| Compound | Case | Method | Remark | Result |
|---|---|---|---|---|
| complex of added F and an N dangling bond (back bonds to two Ga and one Al) in the vicinity of the Al$_2$O$_3$–Al$_{0.25}$Ga$_{0.75}$N(0001) interface | 1.3 Å into the Al0.25Ga0.75N from interface 2, the N face, (000-1), of Al0.25Ga0.75N against Al2O3 | HSE | one site in one model; the site was built around H, so may be tight; a lower structure may be missing; not checked against measurements | binding energy of F relative to a free F atom (positive if bound), charge state 0 before and after binding 2.36 eV; energy released on binding a free F atom when E$_F$ lies at the top of the Al$_{0.25}$Ga$_{0.75}$N valence band 2.36 eV |
| Mo deposition on a Mo(110) substrate by thermal ALD with sequential exposures to (η5-C5H5)2MoH2 and N$_2$H$_4$ | doses: 10 Pa for 2 s then 100 Pa for 10 s, with 5 s purges | a mean-field microkinetic model on RPBE//rev-vdW-DF2 (worse than guessing on published processes) | this model missed its lab check; the precursor already loosens a ligand as it lands; the model has no sink for the precursor's carbon, so any that stays limits growth; saturation is unsure, as dense layers rebuild the surface; no growth of Mo, with solid C favoured; that may be false, as this functional puts deposition too far uphill | net growth per cycle (GPC) of Mo at 400 °C 0.0076 atoms/nm² |
| 4H-SiC | B-Cl pair (BC–ClC), 4H polytype, charge -1, spin 1/2, on the hexagonal site of C and the quasi-cubic site of C, about C1 symmetry, nucleus: C with 4 Si at 1.84 to 1.90 Å, 1.84 Å from the atom with the most spin | HSE | - | isotropic HFCC for ¹³C 35.5 MHz; dipolar ¹³C hyperfine coupling constant T (A∥ = a$_{iso}$ + 2T) 2.25 MHz; net spin within the atom's Voronoi cell 0.034 electrons; s-orbital spin population in the atom's PAW sphere 0.005 electrons; spin-up minus spin-down p occupation in the atom's PAW sphere 0.007 electrons |
| non-crystalline In–Ga–Zn oxide with [In]:[Ga]:[Zn] = 4:2:3 | O vacancy holding one H (charge 0; as H on metal; the missing O was bonded to 2 In and 2 Zn; nearest metals In at 1.9 Å, Zn at 2.2 Å, In at 2.3 Å, Zn at 2.3 Å and In at 3.3 Å) | LAK on r2SCAN geometries | not checked against measurements; a learned potential made the glass; this form is never the stable one in HSE06 | second-moment width √M$_2$ of the full In, Ga and H ESR hyperfine envelope 381.3 mT; overall ESR hyperfine broadening from In, Ga and H nuclei (standard deviation σ, single dominant nucleus excluded) 96.3 mT; spin PR (fraction of the ~170-atom supercell) 0.044 |